| compound | case | theory | remark | result |
|---|---|---|---|---|
| vacancy-compensated Sm-doped Hf0.5Zr0.5O2 (monoclinic, P21/c) with 12.5% Sm on cation sites and 3.12% vacancies on O sites | stress-free, one quasi-random Hf14Zr14Sm4O62 cell | r2SCAN+rVV10 | - | mean net Bader charge of Sm 2.20 e; mean net Bader charge of Hf 2.71 e; mean net Bader charge of Zr 2.67 e; mean net Bader charge of O -1.36 e |
| antipolar orthorhombic (Pbca) ZrO2 with Sm on 18.8% of the cation sites and compensating vacancies on 4.69% of the O sites | stress-free, one quasi-random Zr26Sm6O61 cell | r2SCAN+rVV10 | a more distorted form of the stress-free antipolar phase is lower | mean net Bader charge of Sm 2.20 e; mean net Bader charge of Zr 2.67 e; mean net Bader charge of O -1.36 e |
| monoclinic (P21/c) ZrO2 with Sm on 6.25% of the cation sites and compensating vacancies on 1.56% of the O sites | stress-free, one quasi-random Zr30Sm2O63 cell | r2SCAN+rVV10 | - | mean net Bader charge of Sm 2.20 e; mean net Bader charge of Zr 2.68 e; mean net Bader charge of O -1.35 e |
| Sm-doped polar orthorhombic HfO2 (Pca2₁) with Sm on 6.25% of cation sites and charge-compensating vacancies on 1.56% of O sites | stress-free, one quasi-random Hf30Sm2O63 cell | r2SCAN+rVV10 | - | mean net Bader charge of Sm 2.19 e; mean net Bader charge of Hf 2.73 e; mean net Bader charge of O -1.37 e |